DFT results

When a neutral oxygen-site vacancy (V$_{O}$) (next to 2 Zr) in TiZr$_{2}$Ba$_{3}$O$_{9}$ (space group P$\bar{3}$m1, trigonal) (periodic cell with 30 atoms) is calculated with r2SCAN+D3(BJ) (remark: doubtful: the moment doesn't fit the electron count, so bands are partly filled on this k-mesh), the net spin magnetisation per cell is 1.475 μ_B and the largest on-site spin moment is 0.190 μ_B.

We ran vdW-DF on a neutral iridium-site vacancy (V$_{Ir}$) in Ir$_{2}$BaBP (space group I4mm, tetragonal) (25-atom supercell, referenced to the pure elements) (remark: doubtful: it includes the strain energy of another functional's geometry) and found that its formation energy E$_{f}$ is 1.81 eV.

We ran PBEsol on a neutral beryllium-on-tungsten antisite (Be$_{W}$) in WBe$_{12}$ (space group I4/mmm, tetragonal) (periodic cell with 52 atoms) and found that its mean density of states in a window of roughly ±0.4 eV centred on E$_{F}$ is 0.147 states/eV per atom.

When NpSeO$_{5}$ (space group P2$_{1}$/m, monoclinic) is calculated with PBEsol+U+D4, the largest on-site spin moment is 0.827 μ_B.

When Ag$_{4}$RhSc$_{5}$ (space group P4/mmm, tetragonal) is calculated with optB88-vdW (remark: doubtful: it includes the strain energy of another functional's geometry), the formation energy per atom is -0.45 eV per atom.

When a neutral palladium-on-gold antisite (Pd$_{Au}$) in In$_{4}$AuPd (space group P4/mmm, tetragonal) (periodic cell with 24 atoms) is calculated with PBEsol, the mean density of states in a window of roughly ±0.4 eV centred on E$_{F}$ is 0.378 states/eV per atom.

We ran LDA on a neutral mercury-site vacancy (V$_{Hg}$) in ordered Cd$_{0.25}$Hg$_{0.25}$Zn$_{0.5}$Se (space group P1, triclinic) (32-atom supercell, referenced to the pure elements) (remark: doubtful: it includes the strain energy of another functional's geometry) and found that its formation energy E$_{f}$ is 2.37 eV.

When molybdenum digermanide (MoGe$_{2}$) (space group Pnma, orthorhombic) is calculated with PBEsol, the R(589 nm) is 49.28 %, the real part of the complex refractive index at 589 nm is 5.288, the imaginary part of the refractive index at 589 nm is 1.470, the real part of the complex refractive index at 193 nm is 1.669 and the imaginary part of the refractive index at 193 nm is 3.252.